Calculated properties

| crystal | symmetry | theory | result |
|---|---|---|---|
| Ag2Au6Pt | C2/m, monoclinic | r2SCAN | unscreened plasma energy of free electrons 7.08 eV; least unscreened plasma energy over polarisations 6.73 eV; plasmonic quality −ε1/ε2 at 633 nm 0.76; sunlight absorbed by an opaque piece 28 %; daylight through a 10 nm film 36 %; width of hyperbolic range 0.00 eV |
| C3Mo2Sm2 | C2/m, monoclinic | r2SCAN | unscreened plasma energy of free electrons 2.56 eV; least unscreened plasma energy over polarisations 2.26 eV; lowest plasmon 13.38 eV; sunlight absorbed by an opaque piece 53 %; daylight through a 10 nm film 32 %; width of hyperbolic range 0.00 eV |
| Cr4GeN2Sn | P-6m2, hexagonal | r2SCAN | unscreened plasma energy of free electrons 3.20 eV; least unscreened plasma energy over polarisations 1.60 eV; lowest plasmon 15.46 eV; sunlight absorbed by an opaque piece 46 %; daylight through a 10 nm film 22 %; width of hyperbolic range 0.06 eV |
| LaRuGa3 | Pm-3m | r2SCAN | unscreened plasma energy of free electrons 2.62 eV; lowest plasmon 13.27 eV; sunlight absorbed by an opaque piece 54 %; daylight through a 10 nm film 31 %; mean interband ε2 from 800 to 2500 nm 21 |
| Y2Ru3RhSi4 | P-4m2 | r2SCAN | unscreened plasma energy of free electrons 4.53 eV; least unscreened plasma energy over polarisations 4.06 eV; lowest plasmon 18.08 eV; sunlight absorbed by an opaque piece 47 %; daylight through a 10 nm film 28 %; width of hyperbolic range 0.00 eV |
| AuPd5Y6 | Immm, orthorhombic | r2SCAN | unscreened plasma energy of free electrons 5.86 eV; least unscreened plasma energy over polarisations 5.63 eV; lowest plasmon 11.11 eV; plasmonic quality −ε1/ε2 at 633 nm 0.66; sunlight absorbed by an opaque piece 39 %; daylight through a 10 nm film 51 % |
| S6SrY4 | Cmcm, orthorhombic | r2SCAN | unscreened plasma energy of free electrons 2.77 eV; least unscreened plasma energy over polarisations 0.61 eV; lowest plasmon 1.71 eV; width of clear window above plasmon 1.35 eV; plasmonic quality −ε1/ε2 at 633 nm 0.10; sunlight absorbed by an opaque piece 62 % |
| BaIn4Ge2 | P42/mnm | r2SCAN | unscreened plasma energy of free electrons 4.20 eV; least unscreened plasma energy over polarisations 3.64 eV; lowest plasmon 11.24 eV; plasmonic quality −ε1/ε2 at 633 nm 0.81; sunlight absorbed by an opaque piece 26 %; daylight through a 10 nm film 15 % |
| AgCuIn | Pnma, orthorhombic | r2SCAN | unscreened plasma energy of free electrons 7.11 eV; least unscreened plasma energy over polarisations 6.43 eV; lowest plasmon 11.35 eV; plasmonic quality −ε1/ε2 at 633 nm 0.78; sunlight absorbed by an opaque piece 25 %; daylight through a 10 nm film 19 % |
| Pd3Ag4Au4 | Amm2 | r2SCAN | unscreened plasma energy of free electrons 5.24 eV; least unscreened plasma energy over polarisations 4.54 eV; plasmonic quality −ε1/ε2 at 633 nm 0.41; sunlight absorbed by an opaque piece 35 %; daylight through a 10 nm film 32 %; width of hyperbolic range 0.00 eV |
| Sr2Mg12Ag5 | R-3m | r2SCAN | unscreened plasma energy of free electrons 4.15 eV; least unscreened plasma energy over polarisations 3.96 eV; lowest plasmon 9.16 eV; plasmonic quality −ε1/ε2 at 633 nm 1.1; sunlight absorbed by an opaque piece 22 %; daylight through a 10 nm film 32 % |
| Ru2Al3 | I4/mmm | r2SCAN | unscreened plasma energy of free electrons 4.40 eV; least unscreened plasma energy over polarisations 3.05 eV; lowest plasmon 1.34 eV; width of clear window above plasmon 0.00 eV; sunlight absorbed by an opaque piece 53 %; daylight through a 10 nm film 32 % |
| Pd4Sn12Y | Im-3, cubic | r2SCAN | unscreened plasma energy of free electrons 3.32 eV; lowest plasmon 13.93 eV; plasmonic quality −ε1/ε2 at 633 nm 0.29; sunlight absorbed by an opaque piece 31 %; daylight through a 10 nm film 14 %; mean interband ε2 from 800 to 2500 nm 61 |
| WNi5Zn4 | P4/mmm | r2SCAN | unscreened plasma energy of free electrons 4.97 eV; least unscreened plasma energy over polarisations 4.89 eV; lowest plasmon 14.02 eV; plasmonic quality −ε1/ε2 at 633 nm 0.36; sunlight absorbed by an opaque piece 36 %; daylight through a 10 nm film 27 % |
| AlLa3 | Pm-3m, cubic | r2SCAN | unscreened plasma energy of free electrons 4.10 eV; lowest plasmon 10.37 eV; plasmonic quality −ε1/ε2 at 633 nm 0.51; sunlight absorbed by an opaque piece 33 %; daylight through a 10 nm film 18 %; mean interband ε2 from 800 to 2500 nm 42 |
| VCu2Zn3 | P4/mmm | r2SCAN | unscreened plasma energy of free electrons 5.21 eV; least unscreened plasma energy over polarisations 3.27 eV; lowest plasmon 14.27 eV; plasmonic quality −ε1/ε2 at 633 nm 0.24; sunlight absorbed by an opaque piece 35 %; daylight through a 10 nm film 19 % |